{"formula": "ZrTiSn₂S₈ (zirconium titanium tin sulfide)", "case": "free-standing 2D crystal, biaxial in-plane strain ε = +3%", "xc": "PBE", "E_strain [meV/atom]": 15.24, "average in-plane stress σ_2D (+ tensile, − compressive) [N/m]": 2.158}